## Ga-adatom-stabilized clean GaN(0001)-(2×2) surface, reaction H2O(g) → OH* + H* (dissociative adsorption; OH goes to the Ga rest atom and H to the Ga adatom) at an adatom and the nearest rest atom (bare Ga and bare Ga), 1.05 nm² cell
RPBE//r2SCAN+rVV10 results
remark: r2SCAN+rVV10 missed its lab check on barriers
activation barrier relative to the adsorbed state: 0.64 eV
TS energy vs. separated reactants: -0.02 eV
activation energy for the back reaction: 0.97 eV

## atomic fluorine on the bare Co(0001) surface, coverage 1.19 per nm²
vdW-DF2 results
shortest F(adsorbate)-Co(surface) bond length: 2.11 angstrom

## organosilicate glass (SiCOH) with two methyl groups to three Si (modelled as Si27C18O45H54), one CO molecule, at one cell's bottleneck, centred 1.91 Å from the nearest atom of the undisturbed glass, closest contact C to H 2.48 Å, at the transition state
r2SCAN+rVV10 results
remark: the glass is a bond-switching model; the top is approximate, as no saddle converged
maximum guest harmonic frequency in the frozen-host approximation: 2170 cm-1
guest harm. vib. freq. (2nd highest, glass fixed): 140 cm-1
3rd highest harmonic frequency of the guest (host atoms fixed): 80 cm-1
ω_harm of the guest (4th highest mode, fixed host): 80 cm-1
ω_harm of the guest (5th highest mode, fixed host): 60 cm-1

## B-Ta2O5, silicon interstitial (Si(i)), with the pure elements as reservoirs
r2SCAN with HSE06 band edges results
remark: a lower state may be missing; an unsure finite-size correction; not checked against measurements
defect formation energy at mid-gap: -4.57 eV
thermodynamically stable charge state at EF = E_VBM + Eg/2: 4 e